Simulation summary

A Ga atom (bonded to 5 O; 3.98 Å from the defect) at an O vacancy holding one H (charge +1; as H on metal; the missing O was bonded to 1 Ga and 2 Zn; nearest metals Ga at 1.6 Å, Zn at 2.0 Å, Zn at 2.1 Å, Zn at 3.4 Å and Ga at 3.6 Å) in low-density amorphous structure of InGaZnO4 at 5.24 grams per cubic centimetre was studied in HSE06 on r2SCAN geometries (remark: such values missed their lab check; a learned potential made the glass), where its C_Q(⁷¹Ga) equals 11.0 MHz.